According to r²SCAN, a V₄N₃(100) slab (space group I4/mmm, No. 139) (6.1 Å slab) has an electron work function of 3.47 eV.
At the GGA-PBEsol level, the (100) surface of ZrNb2N (space group P4/nmm) (4.9 Å film) shows an electron work function of 3.51 eV.
According to WC, a Pd₂AuCu₂(001) slab (space group C2/m, No. 12) (4.3 Å slab) has an electron work function of 4.68 eV.
At the r²SCAN level, an atomically thin sheet of Ta₆Mo₆S₁₁NSe₁₂ (remark: doubtful) shows an electron work function of 5.92 eV.
At the HSE06 level, the (001) surface of Sr2Au (space group Pnnm) (9.0 Å film) shows an electron work function of 2.64 eV.
According to r²SCAN, a Re₃Ru(100) slab (space group Imm2, No. 44) (5.5 Å slab) has an electron work function of 4.73 eV.
At the HSE06 level, a Nb₄Sn₃(101) slab (space group I4/mmm, No. 139) (7.0 Å slab) shows an electron work function of 3.68 eV.
According to r²SCAN, an Y₃NiGa₃Si₂(101̄0) slab (space group P6̄2m, No. 189) (17.6 Å slab) has an electron work function of 3.05 eV.
According to r2SCAN+SOC, a SrAg₄(100) slab (space group I4/mmm, No. 139) (4.3 Å slab) (remark: doubtful) has an electron work function of 3.88 eV.
At the HSE06 level, the (001) surface of Fe2Co3Ni4 (space group C2/m) (10.5 Å film) shows an electron work function of 4.26 eV.
At the r²SCAN level, a (100) thin film of SrAu₄ZnIn (slab thickness of about 7 Å) shows an electron work function of 4.28 eV.
At the GGA-PBEsol level, the (101) surface of Zr4NiP (space group P4/mcc) (4.1 Å film) shows an electron work function of 3.63 eV.
According to optB88-vdW, a CsRbTlSb(010) slab (space group Imm2, No. 44) (9.3 Å slab) has an electron work function of 2.37 eV.
According to vdW-DF-cx, a PdAu₄Ag₃(100) slab (space group I4/mmm, No. 139) (10.1 Å slab) has an electron work function of 4.84 eV.
According to GGA-PBEsol, Sn substituting for In (site 1 of 7) in a sheet of In7GaSe5S3 (1 in 14) (remark: doubtful) has an electron work function of 4.44 eV.
At the r²SCAN level, a (110) film of YAg2In (about 10 Å thick) shows an electron work function of 3.90 eV.
At the r2SCAN-L level, a V₅Al₂(001) slab (space group C2/m, No. 12) (6.6 Å slab) shows an electron work function of 3.46 eV.
According to LDA, a NiCo₂Se₄(010) slab (space group C2/m, No. 12) (8.9 Å slab) has an electron work function of 5.22 eV.
According to r²SCAN, a (100) thin film of Pd₂Au₆Al (~14 Å thick, indexed on the ordered crystal's axes) has an electron work function of 4.97 eV.
According to v2-sregTM, a Pd₄P(110) slab (space group I4₁/a, No. 88) (7.2 Å slab) has an electron work function of 4.79 eV.
At the HSE06 level, a Nb₂Te₃(010) slab (space group P2₁/m, No. 11) (8.9 Å slab) (remark: doubtful: this k-mesh is coarse for a metal) shows an electron work function of 4.80 eV.
According to HISS+SOC, the (101) surface of Ru2ZnAl3 (space group P4/mmm) (8.7 Å film) has an electron work function of 3.85 eV.
According to vdW-DF2, a RhCo₂Ni(100) slab (space group I4/mmm, No. 139) (5.4 Å slab) has an electron work function of 5.16 eV.
According to GGA-PBEsol, a Ru₃Rh₃Co(112̄0) slab (space group R3m, No. 160) (5.3 Å slab) has an electron work function of 4.74 eV.